{"compound": "R-3m PtCoO2(0001) on R-3c LaAlO3(0001)", "method": "r2SCAN+rVV10", "remark": "this method failed a lab check: work of separation", "work of separation W_sep [J m-2]": 2.22}
{"compound": "film of orthorhombic PtSi(011) on orthorhombic HfSi(001)", "method": "r2SCAN+rVV10", "work of separation W_sep [J m-2]": 2.33, "smallest cross-interface atomic separation [Å]": 2.28, "work function difference (PtSi minus HfSi) [eV]": 1.22}